First-principles data

With DFT-HSE06, we obtain for LaOs2B2 (space group Fddd) (r2SCAN structure, axes a < b < c) a ballistic conductance per area (across the (001) plane) of 0.276 ×10¹⁵ S/m², a ballistic conductance per area (across the (100) plane) of 0.166 ×10¹⁵ S/m², a ballistic conductance per area (across the (010) plane) of 0.324 ×10¹⁵ S/m², a ballistic conductance per area (across the (110) plane) of 0.226 ×10¹⁵ S/m², a ballistic conductance per area (across the (101) plane) of 0.222 ×10¹⁵ S/m² and a ballistic conductance per area (across the (011) plane) of 0.314 ×10¹⁵ S/m². Calculations on the reaction GeH4(g) + Cl* → H* + GeH3Cl(g) (exchange with a surface group; the two bonds swap partners) at a surface Sn atom next to Ge on Cl/Ge(001)-(2×1) (lateral cell area of 2.56 nm²) with r2SCAN+rVV10 yield a zero-point correction to the activation barrier (from the adsorbed state) of -0.04 eV, a zero-point correction to the transition-state energy (relative to the separated reactants) of 0.00 eV, a zero-point correction to the adsorption energy before reaction of 0.05 eV and a zero-point correction to the reaction energy (from the separated reactants to the separated products) of 0.00 eV. Calculations on the orthorhombic antipolar polymorph of ZrO2 with Pbca symmetry (coherent with the (001) plane of the polar phase at 0% biaxial strain, in its own most stable orientation) with DFT (LDA) (remark: not checked against measurements) yield an energy relative to the polar Pca21 film of -13.0 meV per formula unit. With r2SCAN+rVV10, we obtain for MoO2Cl2 adsorbed on a full inhibitor layer of butylphosphonic acid (bound by BuPO3H2 + OH* → PC4H10O3* + H2O; 3.3 per nm²), less one molecule per cell, on amorphous HfO2 with 6.7 OH per nm² (1.19 nm² cell) (remark: one patch of a glass that a learned potential made) a shortest distance from the molecule's Cl to an inhibitor's H of 2.14 Å, a shortest distance from the molecule's Mo to the surface's O of 2.49 Å, a shortest distance from the molecule's Mo to an inhibitor's O of 2.18 Å, a height of the precursor's Mo above the undisturbed layer's top heavy atom of -2.3 Å and a net Bader charge of the adsorbed molecule of -0.11 e.